Simulation summary

We ran r²SCAN+rVV10 on a substitutional Se impurity at the Te site in NaAu3TiTe4 [P-43m] (12.5% Se substitution) and found that its theoretical widest gap near the Fermi level is 0.824 eV and its theoretical gap between filled and empty levels is 0.824 eV. When Cl substituting for O (2-fold site) in MnHfAs2O8 [I-4m2] (1 in 24) is calculated with HSE06 (remark: not the ground state), the theoretical widest gap near the Fermi level is 1.982 eV, the theoretical gap between filled and empty levels is 1.982 eV, the net spin moment of the cell is 14 μB and the largest spin moment on one atom is 4.489 μB. When W3Mo2S5Se5 [Cm] is calculated with r²SCAN+D3(BJ)-ATM+SOC, the theoretical widest gap near the Fermi level is 0.989 eV and the theoretical gap between filled and empty levels is 0.989 eV. When ScAgSe2 [R3m] is calculated with HSE06, the theoretical widest gap near the Fermi level is 1.770 eV and the theoretical gap between filled and empty levels is 1.770 eV. We ran mBEEF on BaTiN2 [P4/nmm] and found that its theoretical widest gap near the Fermi level is 1.098 eV and its theoretical gap between filled and empty levels is 1.098 eV. We ran HSE06+D3(BJ) on In3GaTeSe3 [Cm] and found that its theoretical widest gap near the Fermi level is 0.793 eV and its theoretical gap between filled and empty levels is 0.793 eV. In the lab, undoped AgGaS2 (I-42d) shows a band gap of 2.7 eV (300 K, thermal gap). We ran DD-r²SCANH on a substitutional Pt impurity at the Ga site in chalcopyrite AgGaS2 (1 out of 8) (remark: doubtful: the run may have ended in a false, metastable or unconverged electronic or spin state) and found that its theoretical widest gap near the Fermi level is 0.788 eV, its theoretical gap between filled and empty levels is 0.000 eV, its net spin moment of the cell is 1 μB and its largest spin moment on one atom is 0.440 μB. When MgGeAs2 [I-42d] is calculated with DD-r²SCANH, the theoretical widest gap near the Fermi level is 1.540 eV and the theoretical gap between filled and empty levels is 1.540 eV. When a neutral Sc vacancy (site 1 of 2) in Y2Sc5InN8 [P4/mmm] (32-atom cell) is calculated with HSE06 (remark: doubtful: the moment doesn't fit the electron count, so bands are partly filled on this k-mesh), the theoretical widest gap near the Fermi level is 0.802 eV, the theoretical gap between filled and empty levels is 0.000 eV, the net spin moment of the cell is 1.75 μB and the largest spin moment on one atom is 0.276 μB. We ran HSE06 on a neutral N vacancy (site 2 of 6) in AlB2N3 [Pm] (48-atom cell) and found that its theoretical widest gap near the Fermi level is 1.774 eV, its theoretical gap between filled and empty levels is 1.209 eV, its net spin moment of the cell is 1 μB and its largest spin moment on one atom is 0.114 μB. When a substitutional Pb impurity at the Al site (site 2 of 3) in Al3B2P5 [R3m] (1 out of 9) is calculated with HSE06, the theoretical widest gap near the Fermi level is 1.239 eV and the theoretical gap between filled and empty levels is 0.000 eV. When Rb2Se5 [C2/m] is calculated with HSE06, the theoretical widest gap near the Fermi level is 1.620 eV and the theoretical gap between filled and empty levels is 1.620 eV. When a substitutional Se impurity at the Mg site in antifluorite Mg2C (2.5% Se substitution) is calculated with HSE06, the theoretical widest gap near the Fermi level is 1.196 eV and the theoretical gap between filled and empty levels is 1.196 eV. We ran HSE06 on a neutral F vacancy in YCuF6 [R-3] (simulation box of 32 atoms) (remark: doubtful) and found that its theoretical widest gap near the Fermi level is 2.449 eV. We ran r²SCAN+D3(BJ) on a substitutional I impurity at the Te site (site 2 of 2) in BiTe2Br4 [P-1] (1 out of 8) and found that its theoretical widest gap near the Fermi level is 0.561 eV and its theoretical gap between filled and empty levels is 0.293 eV. We ran DD-RSH-CAM on a substitutional Hf impurity at the La site in MgLa2SnO6 [R-3] (1 out of 6) and found that its theoretical widest gap near the Fermi level is 2.678 eV, its theoretical gap between filled and empty levels is 1.972 eV, its net spin moment of the cell is 1 μB and its largest spin moment on one atom is 0.370 μB.